PBEsol run on tetragonal Fr2NbSeI5 in I4mm finished: hole effective mass m_h* harmonically averaged over directions = 0.772 m_0, isotropic shear modulus μ (Hill approximation) = 5.67 GPa, Hill Young's modulus E_H = 14.53 GPa, C11 = 22.60 GPa, C12 = 4.20 GPa